DFT results

HSE06 run on Pt3NiPd8 (space group P1) finished: density of states within about 0.4 eV of the Fermi level = 0.620 states/eV per atom, spin polarisation near the Fermi level = -54.29 %, largest spin moment on one atom = 1.548 μB
HSE06 run on LuYSi2 (space group Pm) finished: volume = 20.8 Å³ per atom
EV93 run on ordered RhAs0.5Sb0.5 (space group P21/c), (001) slab, thickness t = 5.8 Å finished: density of states within about 0.2 eV of the Fermi level = 0.717 states/eV per atom
r²SCAN run on Cu2AgNi (space group R-3m), (11-20) slab, thickness t = 5.2 Å (remark: doubtful) finished: work function = 4.24 eV
PBEsol run on GaCuAgTi (space group F-43m) finished: theoretical band gap = 0.00 eV
r²SCAN run on InRuSc, (10-10)-oriented slab, roughly 11 angstroms thick, using the ordered phase's crystallographic axes, outermost indium atoms replaced by cadmium finished: work function = 4.05 eV
PBEsol run on Y2Al (space group Pnma), (010) surface, 10.1 Å film finished: theoretical band gap = 0.00 eV
r²SCAN run on Zr2Al4C5 (space group R-3m), phosphorus on the carbon site (P_C) (next to 5 Al), 5% P doping finished: density of states within about 0.4 eV of the Fermi level = 0.115 states/eV per atom
r²SCAN run on TaGeTe4, nanosheet finished: density of states within about 0.4 eV of the Fermi level = 0.360 states/eV per atom
optB88-vdW run on In2Te (space group C2/m) finished: density of states within about 0.2 eV of the Fermi level = 0.398 states/eV per atom
LDA run on K2P3 (space group Fddd), neutral potassium vacancy (V_K) (10-fold site), 40-atom simulation cell, K-rich chemical potentials (remark: doubtful: it includes the strain energy of another functional's geometry) finished: formation energy = 2.36 eV
HSE12 run on AuSrSbTe3 (space group P21/m), (010) slab, thickness t = 11.0 Å finished: ionization potential = 5.09 eV
PET-OMat-S (machine-learned potential) run on MnNb8 (space group I4/mmm), (100) slab, thickness t = 9.7 Å finished: surface energy = 2.21 J/m²
optB88-vdW run on PdCa3Ba (space group P63/mmc), (10-10) slab, thickness t = 7.0 Å (remark: doubtful: it includes the strain energy of another functional's geometry) finished: surface energy = 0.43 J/m²
MS1 run on Mg4LaY (space group F-43m), In substituting for Mg, 1 in 32 finished: density of states within about 0.4 eV of the Fermi level = 0.950 states/eV per atom
PBEsol run on Bi3Te2Se2 (space group C2/m) finished: volume = 32.3 Å³ per atom